W₂AgErO₈ (space group C2/m) was studied in r2SCAN shifted to the HSE06 gap (remark: 4f levels left out), where its energy at which direct absorption first reaches 1 per micrometre equals 4.75 eV, its calculated absorption threshold measured from the band-gap energy equals 0.25 eV, its energy at which direct absorption first reaches 10 per micrometre equals 5.01 eV, its direct optical absorption coefficient α at λ = 589 nm equals 0.00 per μm and its maximum theoretical PV efficiency for a 0.5-micrometer-thick absorber (direct absorption only) equals 0.0 %.